Calculations on the etch step (*O)2SiF2 + HF(g) → (*O)SiF3 + *OH (HF breaking the Si-O back bond, with a neighbouring group of the surface as the proton's relay; once the site has reacted with 1 HF) on a-SiO2 with a free-OH surface coverage of 1.4 groups/nm² (cleavage of the 1.60 Å bond of the Si initially coordinated by F at 1.58 and 1.58 Å and O at 1.59 and 1.60 Å, cell area 1.45 nm²) with HSE06-D3(BJ)//r²SCAN+rVV10 (remark: one patch of a glass that a learned potential made; one site of one small amorphous model; the surface is metastable, as it has a lower form) yield a calculated gap between the highest occupied and lowest unoccupied levels of the thin slab before reaction, including surface states of 7.01 eV, an energy of the highest occupied state of the initial slab, referenced to vacuum of -9.08 eV and an energy of the lowest unoccupied state of the initial slab, referenced to vacuum of -2.07 eV.
With r²SCAN+rVV10, we obtain for the etch step (*N)3Si(NH2) + HF(g) + HF(g) → (*N)3SiF + HF(g) + NH3(g) (HF replacing NH2, with a second HF as the proton's relay) on a-Si3N4 (NH2 areal density = 4.3 nm⁻², NH areal density = 4.3 nm⁻²) (reacting Si initially has N nearest neighbors at 1.72, 1.75, 1.77 and 1.77 Å and loses its bond to the one at 1.72 Å, 1.16 nm² cell) (remark: one patch of a glass that a learned potential made; one site of one small amorphous model; the surface is metastable, as it has a lower form) a calculated gap between the highest occupied and lowest unoccupied levels of the thin slab before reaction, including surface states of 3.74 eV.
With HSE06-D3(BJ)//r²SCAN+rVV10, we obtain for the etch step (*Si)(*SiH)2SiH + HBr(g) → (*SiH)2SiHBr + *SiH (HBr breaking the Si-Si back bond) on H-covered Si(110) with one adatom bound to each topmost Si (1.25 nm² surface cell) (remark: its k-points omit Γ, so the gap may be too wide) a calculated gap between the highest occupied and lowest unoccupied levels of the thin slab before reaction, including surface states of 2.51 eV, an energy of the highest occupied state of the initial slab, referenced to vacuum of -5.54 eV, an energy of the lowest unoccupied state of the initial slab, referenced to vacuum of -3.03 eV, a calculated electronic band gap of the thin slab in the transition structure, with surface states included of 2.21 eV and a calculated thin-slab energy gap with the products still on the surface, taking surface states into account of 2.54 eV.